Calculated properties

DFT-PBE predicts that hexagonal Mo<sub>3</sub>InTe<sub>3</sub> (P6<sub>3</sub>/m) (uniaxial [11-20] strain of +2%, laterally clamped) has a strain-induced change in total energy of 1.126 meV atom⁻¹ and a stress along the uniaxial loading direction (positive for tension) of 0.650 GPa. DFT-PBEsol gives WMoO6 (Imma) (+3% biaxial strain in the (001) plane) a strain-induced change in total energy of 33.12 meV atom⁻¹ and a mean in-plane stress (negative in compression) of 12.78 GPa. MACE-MPA-0 (machine-learned potential) predicts that orthorhombic CuCo<sub>2</sub>Ge<sub>2</sub> (Pmma) ((100)-plane biaxial strain: +0.8%) has a strain-induced change in total energy of 1.556 meV atom⁻¹ and a mean in-plane stress (negative in compression) of 2.387 GPa. PBE+D3(BJ) predicts that trigonal HfZrSnS<sub>6</sub> (P3m1) ((0001)-plane biaxial strain: +2.25%) has a strain-induced change in total energy of 10.42 meV atom⁻¹ and a mean in-plane stress (negative in compression) of 3.337 GPa. DFT-PBEsol gives tetragonal Li<sub>4</sub>SrSe<sub>2</sub>I<sub>2</sub> (P4/mmm) (shear strain of +4.5% between the [001] and [100] directions) a strain-induced change in total energy of 1.296 meV atom⁻¹ and a stress in shear of 0.338 GPa. PET-OMat-S (machine-learned potential) gives LiMnF3 (R-3) (-1.5% biaxial strain in the (11-20) plane, other dimensions held) a strain-induced change in total energy of 2.133 meV atom⁻¹ and a mean in-plane stress (negative in compression) of -2.019 GPa. rev-vdW-DF2 gives Sn3CdO4 (C2/m) (+3.6% biaxial strain in the (001) plane, other dimensions held) a strain-induced change in total energy of 16.94 meV atom⁻¹ and a mean in-plane stress (negative in compression) of 4.276 GPa. DFT-PBEsol predicts that monoclinic Na<sub>2</sub>Ag<sub>3</sub>Cl<sub>5</sub> (C2/m) (biaxially strained by -3% in the (100) plane, cell otherwise fixed) has a strain-induced change in total energy of 11.41 meV atom⁻¹ and a mean in-plane stress (negative in compression) of -3.163 GPa. SevenNet-l3i5 (machine-learned potential) predicts that tetragonal EuNi<sub>2</sub>As<sub>2</sub> (I4/mmm) ((001)-plane biaxial strain: +0.8%) has a strain-induced change in total energy of 0.630 meV atom⁻¹ and a mean in-plane stress (negative in compression) of 0.757 GPa. DFT (LDA) predicts that 1T-HfS2 (P-3m1) (+1.6% biaxial strain in the (0001) plane) has a strain-induced change in total energy of 5.389 meV atom⁻¹ and a mean in-plane stress (negative in compression) of 2.680 GPa. SevenNet-l3i5 (machine-learned potential) gives K4CuAgP2 (C2/m) (+1.5% biaxial strain in the (100) plane, other dimensions held) a strain-induced change in total energy of 1.628 meV atom⁻¹ and a mean in-plane stress (negative in compression) of 0.594 GPa. DFT (LDA) gives Ag2CuSn (Pmm2) (+1% biaxial strain in the (001) plane) a strain-induced change in total energy of 1.650 meV atom⁻¹ and a mean in-plane stress (negative in compression) of 1.659 GPa. PET-OMat-S (machine-learned potential) predicts that ordered In₀.₁Ga₀.₁Al₀.₈As (No. 8) (ε_biax = +2% in the (100) plane, all other strains zero) has a strain-induced change in total energy of 9.138 meV atom⁻¹ and a mean in-plane stress (negative in compression) of 2.900 GPa. MACE-MPA-0 (machine-learned potential) predicts that a 2D sheet of NbZrS<sub>2</sub>Te<sub>2</sub> (-2.4% in-plane biaxial strain) has a strain-induced change in total energy of 10.56 meV atom⁻¹ and an avg. in-plane σ<sub>2D</sub> (tension > 0) of -1.985 N/m. RPBE predicts that a 2D sheet of Ni<sub>2</sub>PClBr<sub>2</sub> (uniaxial strain of +1.5% in the sheet plane, transverse to the shortest primitive vector) (remark: doubtful) has a strain-induced change in total energy of 0.724 meV atom⁻¹. MACE-MPA-0 (machine-learned potential) gives ordered Al₀.₂₅In₀.₂₅Ga₀.₅As (No. 115) (uniaxial strain ∥ [110]: -2.25%) a strain-induced change in total energy of 1.673 meV atom⁻¹ and a stress along the uniaxial loading direction (positive for tension) of -0.967 GPa. PET-OMat-S (machine-learned potential) predicts that alpha-gallium sesquioxide (R-3c) ((0001)-plane biaxial strain: -1.2%) has a strain-induced change in total energy of 3.894 meV atom⁻¹ and a mean in-plane stress (negative in compression) of -5.201 GPa. PET-OMAD-S (machine-learned potential) predicts that a 2D sheet of germanium(II) selenide (uniaxial strain of -2% in the sheet plane, transverse to the shortest primitive vector) has a strain-induced change in total energy of 0.933 meV atom⁻¹ and a uniaxial stress (tension positive) of -0.369 N/m. MACE-MPA-0 (machine-learned potential) predicts that orthorhombic Ti<sub>4</sub>CN<sub>3</sub> (Cmmm) (ε_[001] = -0.8%, uniaxial) has a strain-induced change in total energy of 0.913 meV atom⁻¹ and a stress along the uniaxial loading direction (positive for tension) of -3.786 GPa. PET-MAD-S 1.6+D3(BJ) (machine-learned potential) gives orthorhombic silver(I) nitrite (Imm2) (ε_[100] = -1.2%, uniaxial) a strain-induced change in total energy of 0.053 meV atom⁻¹ and a stress along the uniaxial loading direction (positive for tension) of -0.135 GPa. Stillinger-Weber (force field) predicts that orthorhombic CdHg<sub>2</sub>ZnTe<sub>4</sub> (Pmm2) (ε_[001] = -1.2%, uniaxial) has a strain-induced change in total energy of 0.521 meV atom⁻¹ and a stress along the uniaxial loading direction (positive for tension) of -0.428 GPa. DFT-PBEsol gives K4Ag2AsBi (Amm2) (+1.5% biaxial strain in the (001) plane) a strain-induced change in total energy of 1.239 meV atom⁻¹ and a mean in-plane stress (negative in compression) of 0.413 GPa. MACE-MPA-0 (machine-learned potential) predicts that MgCd2ZnO4 (Pm) (+3.6% biaxial strain in the (001) plane, other dimensions held) has a strain-induced change in total energy of 21.33 meV atom⁻¹ and a mean in-plane stress (negative in compression) of 6.161 GPa. MACE-MPA-0+D3(BJ) (machine-learned potential) predicts that trigonal InGaSSe (P3m1) ((0001)-plane biaxial strain: +2.4%) has a strain-induced change in total energy of 9.266 meV atom⁻¹ and a mean in-plane stress (negative in compression) of 2.299 GPa.